Computed values

According to LAK on r2SCAN geometries, an O atom (neighbours Ga at 1.89 Å (which has 4 O), Ga at 1.91 Å (4 O), Zn at 2.08 Å (4 O), Zn at 2.14 Å (4 O); 2.8 Å from the defect) at an O vacancy (charge 0; the missing O was bonded to 2 Ga and 1 Zn; nearest metals Ga at 1.3 Å, Zn at 1.9 Å, Ga at 2.5 Å, Ga at 3.1 Å and Zn at 3.4 Å) in InGaZnO4 in the amorphous phase (remark: such values missed their lab check; a learned potential made the glass) has a ¹⁷O quadrupolar coupling constant C_Q of 3.90 MHz and an EFG asymmetry parameter η of 0.45.